First-principles data

1. monoclinic HfO2 in P21/c, Nb on Hf's site next to Sc on Hf's site, charge -1, spin 1/2, about C1 symmetry: HSE06 hybrid DFT total net spin on hafnium atoms 0.03 electrons, total net spin on niobium atoms 0.78 electrons, total net spin on oxygen atoms 0.19 electrons, total net spin on scandium atoms 0.00 electrons